Simulation summary

With LAK on r²SCAN geometries, we obtain for a Zn atom (bonded to 3 O; 3.50 Å from the defect) at an O vacancy (charge 0; the missing O was bonded to 1 In and 2 Ga; nearest metals Ga at 1.5 Å, In at 1.9 Å, Ga at 2.7 Å, Zn at 3.2 Å and Zn at 3.3 Å) in amorphous InGaZnO4 of low density (4.75 g/cm³) (remark: such values missed their lab check; a learned potential made the glass) a ⁶⁷Zn C_Q of 53.9 MHz.